Formula & Symmetry & Theory & 365 nm k value of the film & Refractive index n of the film at 365 nm \\
\hline
Sc$_2$ZnN & Cmcm & r²SCAN, with independent particles & 1.76 & 2.05 \\
awaruite (FeNi$_3$) & - & r²SCAN, with independent particles & 3.48 & 1.57 \\
luzonite-type In3GaAs4 & P-43m & r²SCAN+rVV10 with the gap of HSE06, with independent particles & 1.40 & 3.37 \\
TbNb$_6$Sn$_6$ & P6/mmm & r²SCAN, with independent particles & 2.51 & 2.90 \\
rocksalt ScS & Fm$\bar{3}$m & r²SCAN, with independent particles & 0.22 & 1.75 \\
Hf$_4$NiIr & I422 & r²SCAN, with independent particles & 2.42 & 2.21 \\
V2Cu & Immm & r²SCAN, with independent particles & 3.27 & 2.57 \\
Ac2MgO2 & I4/mmm & r²SCAN, with independent particles & 1.49 & 1.42 \\
KScTe$_4$ & P4/nbm & r²SCAN with the gap of HSE06, with independent particles & 1.77 & 2.85 \\
Lu$_3$TaO$_7$ & C222$_1$ & r²SCAN with the gap of HSE06, with independent particles & 0.00 & 2.11 \\
monoclinic Bi$_3$FeMo$_2$O$_{12}$ & - & r²SCAN+U with the gap of HSE06, with independent particles & 0.02 & 2.74 \\
HfSe & P-6m2 & r²SCAN+rVV10, with independent particles & 2.19 & 2.71 \\
CuCd$_2$InSe$_4$ & I$\bar{4}$2m & r²SCAN+rVV10 with the gap of HSE06, with independent particles & 0.71 & 2.40 \\
Sc$_5$Cu$_2$In$_4$ & Pbam & r²SCAN, with independent particles & 2.29 & 2.33 \\
Fe$_5$Ga$_3$ & Cmmm & r²SCAN, with independent particles & 2.38 & 2.18 \\
KB6 & Pm-3m & r²SCAN, with independent particles & 0.72 & 2.41 \\